Simulation summary

* ε1-Cu3Ge (Pmmn, no. 59), (001)-oriented surface: PET-MAD, on structures that it relaxed and DFT didn't (remark: on (001), next to Cu) dissociative adsorption barrier of gas-phase H2O (MLIP, on MLIP-relaxed structures) 0.88 eV, H2O dissociation barrier from the adsorbed state, with energies and relaxed structures from a machine-learned interatomic potential 1.23 eV, energy of the H2O dissociation transition state, optimised and evaluated with a machine-learned interatomic potential 0.88 eV
* thulium iridium oxide (TmIrO4) (P2_1/c, no. 14), (100)-oriented surface: PET-MAD, on structures that it relaxed and DFT didn't (remark: on (100), O next to Tm, H to O) dissociative adsorption barrier of gas-phase H2O (MLIP, on MLIP-relaxed structures) 0.03 eV, H2O dissociation barrier from the adsorbed state, with energies and relaxed structures from a machine-learned interatomic potential 1.03 eV, energy of the H2O dissociation transition state, optimised and evaluated with a machine-learned interatomic potential 0.03 eV, dissociative adsorption energy of H2O with fragments on neighboring sites, relaxed and evaluated with a machine-learned potential 0.02 eV
* spinel CdIn2O4, (100)-oriented surface: PET-MAD, on structures that it relaxed and DFT didn't (remark: on (100), with the saddle 0.58 eV below the gas) dissociative adsorption barrier of gas-phase H2O (MLIP, on MLIP-relaxed structures) 0.00 eV
* rock salt ScN (Fm-3m, no. 225), (100)-oriented surface: PET-MAD, on structures that it relaxed and DFT didn't (remark: on (100), with the saddle 0.69 eV below the gas) dissociative adsorption barrier of gas-phase H2O (MLIP, on MLIP-relaxed structures) 0.00 eV
* aluminum iridium oxide (AlIr2O6) (P4_2/mnm, no. 136), (110)-oriented surface: PET-MAD, on structures that it relaxed and DFT didn't (remark: on (110)) dissociative adsorption barrier of gas-phase H2O (MLIP, on MLIP-relaxed structures) 0.00 eV
* zirconium tantalum carbide (ZrTa2C3) (P-3m1, no. 164), (10-12)-oriented surface: PET-MAD, on structures that it relaxed and DFT didn't (remark: on (10−12), with the saddle 0.41 eV below the gas) dissociative adsorption barrier of gas-phase H2O (MLIP, on MLIP-relaxed structures) 0.00 eV
* Ca-Pd-Ag compound Ca2Pd2Ag (Immm, no. 71), (001)-oriented surface: PET-MAD, on structures that it relaxed and DFT didn't (remark: on (001), with the saddle 0.67 eV below the gas) dissociative adsorption barrier of gas-phase H2O (MLIP, on MLIP-relaxed structures) 0.00 eV
* tungsten silicide (W2Si) (Fddd, no. 70), (101)-oriented surface: PET-MAD, on structures that it relaxed and DFT didn't (remark: on (101), with the saddle 0.49 eV below the gas) dissociative adsorption barrier of gas-phase H2O (MLIP, on MLIP-relaxed structures) 0.00 eV